[HSEsol] VSnS4 (Imma), (110) surface, 9.8 Å film (remark: doubtful): net magnetization = 0.12 μ_B/atom
[HSE] (100)-oriented Mn2Ge surface (I4/mmm), 8.8 Å film: net magnetization = 2.72 μ_B/atom
[HSE] Ba2OsRhO6 (R-3): net magnetization = 0.30 μ_B/atom
[HSE] Ce4Cu4O4TeS3 (I4mm): net magnetization = 0.25 μ_B/atom
[HISS] CrTiSiN (R3m): net magnetization = 0.52 μ_B/atom
[r²SCAN] RuInO4 (P2/c), (001) surface, 5.2 Å film (remark: not the ground state): net magnetization = 0.17 μ_B/atom
[HISS] (11-20)-oriented PtNi2Cu3 surface (P-6m2), 7.7 Å film: net magnetization = 0.25 μ_B/atom
[optB88-vdW] Fe5Ir (P4/mmm): net magnetization = 2.24 μ_B/atom
[r²SCAN] (10-10)-oriented Ta2Fe3Co surface (P63/mmc), 4.1 Å film: net magnetization = 1.54 μ_B/atom
[HSE] NbMoF6 (P4/mmm) (remark: doubtful): net magnetization = 0.38 μ_B/atom
[MGGAC] URh2B2C (Fmmm): net magnetization = 0.38 μ_B/atom
[OFR2] Co4AlB (I422): net magnetization = 0.82 μ_B/atom
[r²SCAN] Ni4ZnO5 (Immm) (remark: not the ground state): net magnetization = 0.80 μ_B/atom
[optB86b-vdW+SOC] Cr2Pt6B (Fm-3m): net magnetization = 0.79 μ_B/atom
[r²SCAN] (001)-oriented rock-salt NpAs surface, 14.3 Å film (remark: doubtful: the cell isn't fully relaxed): net magnetization = 1.98 μ_B/atom
[r²SCAN] orthorhombic EuI2 (Pbca): net magnetization = 2.33 μ_B/atom
[HSE] Nb3Mo2Ru, (010) thin film, about 14 Å thick ({110} on the underlying cubic axes), with Co for the outermost Ru: net magnetization = 0.10 μ_B/atom
[HSE] WIrCo2, (010) thin film, about 9 Å thick ({10-10} on the underlying hexagonal axes), with Rh for the outermost Ir (remark: doubtful): net magnetization = 0.79 μ_B/atom
[HSE06+D3(BJ)] NdOI (P4/nmm): net magnetization = 1.00 μ_B/atom
[r2SCAN+rVV10] (100)-oriented Fe2ZnAl surface (I-4m2), 7.2 Å film: net magnetization = 1.29 μ_B/atom
[r²SCAN] Hf3TaMn2Au18 (I4mm): net magnetization = 0.47 μ_B/atom
[r2SCAN+rVV10] (001)-oriented Fe2Ni5 surface (C2/c), 12.7 Å film: net magnetization = 1.40 μ_B/atom
[PBEsol+SOC] HoCsSe2 (R-3m): net magnetization = 0.97 μ_B/atom
[GAM] (11-20)-oriented CoPt3Ni3 surface (R3m), 4.0 Å film: net magnetization = 0.86 μ_B/atom
[LDA] VSn2 (P6222): net magnetization = 0.02 μ_B/atom
[GGA-PBEsol] (001)-oriented Mn2Co surface (I41/amd), 5.2 Å film (remark: not the ground state; doubtful: the cells may be in different spin or electronic states, so their differences needn't come from the stated change): net magnetization = 0.44 μ_B/atom
[HSE] Cs2MoOF5 (I4mm): net magnetization = 0.11 μ_B/atom
[r²SCAN] TaMoSi, (010) thin film, about 12 Å thick ({100} on the underlying tetragonal axes), with V for the outermost Ta: net magnetization = 0.21 μ_B/atom
[vdW-DF2] (001)-oriented Co5Ni2 surface (C2/m), 10.8 Å film: net magnetization = 1.37 μ_B/atom
[GGA-PBEsol] (100)-oriented CoPt2Cu4 surface (Immm), 6.7 Å film: net magnetization = 0.30 μ_B/atom
[LDA] (010)-oriented Rh4NiZn surface (C2/m), 3.9 Å film: net magnetization = 0.25 μ_B/atom
[LDA] (100)-oriented V3Co7 surface (C2/m), 6.2 Å film (remark: doubtful): net magnetization = 0.24 μ_B/atom